Simulation summary

## monoclinic barium tin telluride Ba₂SnTe₃ in C2/c, #15, (001) facet, 13.6 Å film
DFT-HSE06 results
ionization potential: 4.26 eV

## tetragonal MgAg₂GeS₄ in I-4, #82, substitutional Sn on the Ge site (Sn_Ge), 1 in 5
DSH+SOC results
calculated max. energy gap near EF: 2.897 eV
calculated HOMO-LUMO gap: 2.897 eV

## monoclinic Bi₃AsS₃ in P2₁/m, #11, (010) facet, 10.3 Å film
DFT-PBEsol results
ionization potential: 4.72 eV

## rhombohedral InGa₂B₂P₅ in R3m, #160
DFT-HSE06 results
calculated direct gap Eg,dir: 0.860 eV

## monoclinic La₄N₂Se₃ in C2/c, #15, substitutional S on the N site (S_N), 1 in 8
DFT-r2SCAN results
calculated max. energy gap near EF: 1.969 eV
calculated HOMO-LUMO gap: 0.000 eV

## monoclinic Tl₂HSBr in P2₁/m, #11, (100) facet, 12.0 Å film
DFT-r2SCAN results
ionization potential: 5.15 eV

## orthorhombic CdZnGeO₄ in Cmcm, #63
DFT-HSE06 results
calculated max. energy gap near EF: 3.082 eV
calculated HOMO-LUMO gap: 3.082 eV

## tetragonal zirconium platinum silicide Zr₄PtSi in P4/mcc, #124, neutral Pt-on-Zr antisite defect (Pt_Zr), 24-atom cell
DFT (LDA) results
electronic density of states near the Fermi level (within about 0.4 eV): 0.948 states/eV per atom

## orthorhombic Ag₂GeS₂Te in Imm2, #44, (100) facet, 4.1 Å film
r2SCAN+SOC results
remark: doubtful: it includes the strain energy of another functional's geometry
surface energy: 0.25 J/m^2

## Ta2O5 in Cmmm, Cr substituting for Ta, 1 in 8
DFT-HSE06 results
calculated max. energy gap near EF: 2.415 eV
calculated HOMO-LUMO gap: 2.415 eV
M_tot per cell: 1 μ_B
largest single-site spin moment (m_max): 1.005 μ_B
experiment: undoped Ta2O5 (phase not stated): band gap 4.2 eV (300 K)

## cubic intermetallic TiCr₂ in Fd-3m, #227, substitutional Fe on the Ti site (Fe_Ti), 1 in 8
DFT-r2SCAN results
a-axis length: 6.784 Å
mean dopant–neighbour distance over the 16 closest atoms: 2.833 Å
relative change in volume per atom: -1.106 %

## monoclinic Cs₂PtIClBr₂ in Pm, #6
DFT-PBEsol results
bulk modulus B0: 9 GPa

## rhodium aluminum chloride RhAlCl₆, free-standing 2D crystal
r2SCAN+rVV10 results
ionization potential: 7.28 eV

## Pd3AgCu2 in P4/mmm, neutral Cu-on-Pd antisite (8-fold site), 24-atom cell
DFT-HSE06 results
electronic density of states near the Fermi level (within about 0.4 eV): 0.237 states/eV per atom

## rhombohedral Cd₇Se₆Te in R3m, #160, neutral Cd vacancy (V_Cd) (site 7 of 7), 42-atom cell
DFT-HSE06 results
calculated HOMO-LUMO gap: 0.000 eV

## cubic Laves phase lanthanum dialuminide, neutral La vacancy (V_La), 24-atom cell
DFT-r2SCAN results
mean outward NN displacement Δr around the defect: -0.011 Å
displacement d_max of the most displaced host atom: 0.226 Å

## trigonal YSc₃C₂S₂ in P3m1, #156, substitutional As on the S site (As_S) (next to 3 Sc and 3 Y), 12.5% As
DFT-r2SCAN results
a-axis length: 3.518 Å
c lattice constant: 12.26 Å
mean dopant–neighbour distance over the 6 closest atoms: 2.772 Å
relative change in volume per atom: 0.791 %

## tetragonal sodium copper carbide NaCuC₂ in P4/mmm, #123, (110) facet, 13.1 Å film
DFT-HSE06 results
calculated direct gap Eg,dir: 2.425 eV

## rhombohedral intermetallic Au₂Cu₃InSn₆ in R-3, #148, neutral In-on-Au antisite defect (In_Au), 24-atom cell, from the pure elements
PET-OMat-S (machine-learned potential) results
formation energy: 0.64 eV

## tetragonal intermetallic Pd₃Au₄Bi in I4/mmm, #139, substitutional Ag on the Pd site (Ag_Pd) (next to 8 Au and 4 Pd), 1 in 15
r2SCAN+SOC results
electronic density of states near the Fermi level (within about 0.4 eV): 0.417 states/eV per atom

## tetragonal intermetallic Ru₃RhAl₄ in P4/mmm, #123, substitutional Cd on the Al site (Cd_Al) (next to 4 Rh and 4 Ru), 1 in 16
DFT-HSE06 results
electronic density of states near the Fermi level (within about 0.4 eV): 0.482 states/eV per atom

## Ti2VSi6 in C222, (001) surface, 6.5 Å film
DFT-PBEsol results
work function: 3.73 eV

## cubic intermetallic TaCo₂Cu in Fm-3m, #225, substitutional Nb on the Ta site (Nb_Ta), 1 in 8
DFT-r2SCAN results
remark: doubtful: it includes the strain energy of another functional's geometry
energy of substitution: 0.20 eV

## monoclinic intermetallic CoNi₄Cu₅ in C2/m, #12, (110) facet, 10.1 Å film
HISS results
electronic density of states near the Fermi level (within about 0.2 eV): 0.207 states/eV per atom
spin polarization near the Fermi level: 8.39 %
largest single-site spin moment (m_max): 1.922 μ_B

## YRu4As10P2 in P1
DFT-PBEsol results
atomic volume: 17.5 A^3/atom

## NaCaClBr2 in Cmcm, (100) surface, 6.2 Å film
DFT-r2SCAN results
electron affinity χ: 1.55 eV

## monoclinic TiSnSSe₃ in Cm, #8
DFT-r2SCAN results
remark: doubtful: it includes the strain energy of another functional's geometry
formation energy from the elements: -0.83 eV atom⁻¹

## tetragonal intermetallic VPt₇ in I4/mmm, #139, (100) facet, 9.7 Å film
DFT-r2SCAN results
surface energy: 2.17 J/m^2

## kesterite copper zinc germanium sulfide in I-4, #82, substitutional Ta on the Ge site (Ta_Ge), 1 in 4
DFT (LDA) results
remark: doubtful: the moment doesn't fit the electron count, so bands are partly filled on this k-mesh
M_tot per cell: 0.719 μ_B
largest single-site spin moment (m_max): 0.484 μ_B

## Cs3RbAu2P2 in Pm, neutral Au-on-Cs antisite (site 1 of 3), 32-atom cell, from the pure elements
WC results
remark: doubtful: it includes the strain energy of another functional's geometry
formation energy: 0.58 eV

## SnPt2S2Se4 in C2/m, As substituting for Se (next to 3 Pt), 1 in 12
r2SCAN+rVV10 results
a-axis length: 12.54 Å
b lattice parameter: 3.740 Å
c lattice constant: 8.334 Å
mean dopant–neighbour distance over the 3 closest atoms: 2.490 Å
relative change in volume per atom: -3.229 %

## intermetallic VW, slab cut parallel to the (001) plane, about 9 Å thick ({110} on the underlying cubic axes)
DFT (LDA) results
electronic density of states near the Fermi level (within about 0.2 eV): 0.917 states/eV per atom